With HSE06, we obtain for hafnium zirconium titanium oxide (HfZrTi6O16) (P1) (remark: doubtful: it includes the strain energy of another functional's geometry) a ΔH_mix relative to HfTi3O8 (Cm) and ZrTi3O8 (Cm) of 0.134 meV/atom.